Simulation summary

compound  system  theory  remark  (0/−) defect level below the bottom of the conduction band [eV]
an interstitial O2 molecule in amorphous InGaZnO4 of low density (4.75 g/cm³)  at a site beside a void where it rests at charge 0 as a triplet O2 molecule, with O bonded to no metal, and O bonded to no metal  r²SCAN  a learned potential made the glass; not checked against measurements, and a related check on crystals missed; one site in one model; in a larger cell the conduction band may take its electrons  0.21